crystal  system  theory  remark  effective correlation energy U [eV]
N on O's site in amorphous InGaZnO4 (cooled at 3 K/ps)  at an O site originally bonded to Zn at 1.96 Å, Ga at 2.02 Å, In at 2.19 Å, In at 2.26 Å  HSE06  a learned potential made the glass; not checked against measurements, and a related check on crystals missed; a single hole may be bound too weakly; one site in one model  -0.45